First-principles data

[MACE-MPA-0 (machine-learned potential)] monoclinic La₂ZnSi in P2₁/m, #11: ΔH_f = -0.5 eV per atom
[rVV10] monoclinic Hf₂SnSe₅Te in Cm, #8, nanosheet, 1L nanosheet: ΔH_f = -0.8 eV per atom
[DFT-PBEsol] monoclinic ordered Ba₁.₅Ca₀.₅PdO₃ in C2, #5: ΔH_f = -2.1 eV per atom
[DFT (r2SCAN)] tetragonal RhCu₈ in I4/mmm, #139: ΔH_f = 0.0 eV per atom
[MS-PBEl] tetragonal Y₄NbN₅ in I4, #79 (remark: doubtful: it includes the strain energy of another functional's geometry): ΔH_f = -1.5 eV per atom
[DFT (r2SCAN)] monoclinic Ba₂ZnNAs in P2₁/m, #11: ΔH_f = -1.0 eV per atom
[SevenNet-0 (machine-learned potential)] stannite Cu₂HgSiTe₄ in I-42m, #121: ΔH_f = -0.1 eV per atom
[MACE-MPA-0+D3(BJ) (machine-learned potential)] monoclinic LiZnCl₃ in C2/m, #12: ΔH_f = -1.6 eV per atom
[DFT (LDA)] Mn2NiAl3 in P4/mmm (remark: doubtful: it includes the strain energy of another functional's geometry): ΔH_f = -0.3 eV per atom
[DFT (LDA)] triclinic ordered Cu₂ZnSiTe₃.₅Se₀.₅ in P1, #1 (remark: doubtful: it includes the strain energy of another functional's geometry): ΔH_f = 0.0 eV per atom
[DFT-PBEsol] SrHfSb2 in R-3m: ΔH_f = -0.8 eV per atom
[r²SCAN+D4] monoclinic AgCuIn₂Se₂Te₂ in C2, #5 (remark: doubtful: it includes the strain energy of another functional's geometry): ΔH_f = -0.4 eV per atom
[DFT-PBEsol] monoclinic YHf₂Zr₃N₆ in C2/m, #12: ΔH_f = -1.9 eV per atom
[DFT-PBEsol] tetragonal MnFe₃Ni in I4mm, #107: ΔH_f = 0.1 eV per atom
[DFT (r2SCAN)] monoclinic Al₃PAs₂ in C2, #5: ΔH_f = -0.7 eV per atom
[DFT (LDA)] tetragonal VWSi₄ in P4/mmm, #123 (remark: doubtful: it includes the strain energy of another functional's geometry): ΔH_f = -0.5 eV per atom
[AM05] tetragonal PtIn₂ in I4/mcm, #140 (remark: doubtful: it includes the strain energy of another functional's geometry): ΔH_f = -0.4 eV per atom
[DFT-PBEsol] Nb6Zn2MgIn3 in I4mm: ΔH_f = 0.0 eV per atom
[r²SCAN-L] trigonal YZn₂O₆ in P-31m, #162 (remark: doubtful: it includes the strain energy of another functional's geometry): ΔH_f = -1.2 eV per atom
[DFT (r2SCAN)] hexagonal copper(I) phosphide (Cu₃P) in P6₃cm, #185: ΔH_f = 0.0 eV per atom; vs experiment: formation enthalpy -0.392 eV/atom (298 K)
[MACE-MPA-0 (machine-learned potential)] orthorhombic Sn₂Te₃ in Pnma, #62 (remark: doubtful: it includes the strain energy of another functional's geometry): ΔH_f = -0.2 eV per atom
[DFT-PBEsol] cubic In₃S₄ in Fd-3m, #227: ΔH_f = -0.5 eV per atom
[AM05] monoclinic Ba₃In₂Bi₂Sb₂ in Cm, #8 (remark: doubtful: it includes the strain energy of another functional's geometry): ΔH_f = -0.7 eV per atom
[DFT-PBEsol] M'-lutetium tantalate: ΔH_f = -3.3 eV per atom